First-principles data

Compound; Symmetry; Case; Method; E_strain [meV atom⁻¹]; Average in-plane stress (tensile positive) [GPa]
Rb2K3AgO2Te; Pmm2; (100) in-plane biaxial strain of +3%; r2SCAN+D4; 8.724; 1.386